Calculated properties

| compound | space group | method | remark | result |
|---|---|---|---|---|
| Mn₂RhIr | I4/mmm, no. 139 | r²SCAN | - | shear modulus 125 GPa; Young's modulus 309 GPa; Poisson ratio 0.24; density 12.4 g/cm³; hydrostatic bulk modulus 198 GPa; universal anisotropy index 0.83 |
| Bi₂S₃ | R-3m, no. 166 | r2SCAN+rVV10 | - | electrons per atom (filled shells, Bi 6s) 2.0; band centre from the valence band top (filled shells, Bi 6s) -10.11 eV; electrons per atom (filled shells, Bi 6p) 2.2; electrons per atom (filled shells, S 3p) 4.6; band centre from the valence band top (filled shells, S 3p) -2.40 eV |
| Ti₃Si | Pm-3m, no. 221 | r²SCAN | - | interband ε2 (0.5 eV) 80; interband ε2 (0.75 eV) 68; interband ε2 (1 eV) 49; interband ε2 (1.25 eV) 42; interband ε2 (1.5 eV) 24; interband ε2 (2 eV) 18 |
| Mn₅PdS₈ | F-43m, no. 216 | r²SCAN | - | bulk modulus 77 GPa |
| Cs₂CmCl₈ | C2/m, no. 12 | HSE | - | calculated least direct gap 0.52 eV |
| CsNb₄Br₁₁ | Pmma, no. 51 | r2SCAN+rVV10 | - | electron density of states mass 2.8 m_e; effective density of conduction states at 300 K 1.2e+20 per cm³; distance to the next conduction band 0.00 eV; hole mass 2.9 m_e; hole density of states mass 5.5 m_e; effective density of valence states at 300 K 3.2e+20 per cm³ |
| NaTl₂InBr₆ | R-3, no. 148 | r2SCAN+rVV10 | - | mean Bader charge (Na) 0.87 e; mean Bader charge (Tl) 0.73 e; mean Bader charge (In) 1.56 e; mean Bader charge (Br) -0.65 e |
| KAg₂NbBr₈ | P-1, no. 2 | r2SCAN+rVV10 | - | mean Bader charge (K) 0.85 e; mean Bader charge (Ag) 0.51 e; mean Bader charge (Nb) 2.13 e; mean Bader charge (Br) -0.50 e |
| Cs₃NpCl₈ | Cc, no. 9 | r2SCAN+U | - | calculated least direct gap 0.45 eV; calculated band gap with spin-orbit coupling 0.52 eV |
| Y2ZrO5 | Pnma | HSE | - | calculated least direct gap 4.70 eV; calculated band gap with spin-orbit coupling 4.69 eV |
| TaVW | Imma | r²SCAN | metallic, and in good metals electrons carry most of the heat | bulk over shear modulus 2.36; longitudinal sound speed 5.16 km/s; transverse sound speed 2.69 km/s; mean sound speed 3.01 km/s; Debye temperature 355 K; minimum lattice thermal conductivity 0.92 W/(m K) |
| Na₅SiP₃ | P2₁/c, no. 14 | r²SCAN | - | electron density of states mass 2.2 m_e; effective density of conduction states at 300 K 8e+19 per cm³; distance to the next conduction band 0.00 eV; hole mass 2.2 m_e; hole density of states mass 4.7 m_e; effective density of valence states at 300 K 2.6e+20 per cm³ |
| K₂PtIn₂O₆ | C2/m, no. 12 | r²SCAN | - | mean Bader charge (K) 0.85 e; mean Bader charge (Pt) 1.54 e; mean Bader charge (In) 1.88 e; mean Bader charge (O) -1.17 e |
| Ni₂PtP | Cmcm, no. 63 | r²SCAN | - | shear modulus 72.0 GPa; Young's modulus 196 GPa; Poisson ratio 0.36; density 12 g/cm³; hydrostatic bulk modulus 231 GPa; universal anisotropy index 0.21 |
| Cd2O(OH)2 | P-3m1 | r2SCAN+SOC | - | valence spin splitting 0.00 meV; valence spin splitting coefficient α 0.00 eV Å; conduction spin splitting 0.00 meV; conduction spin splitting coefficient α 0.00 eV Å |
| NpO2(CO3) | Imm2 | HSE | - | calculated band gap 3.54 eV |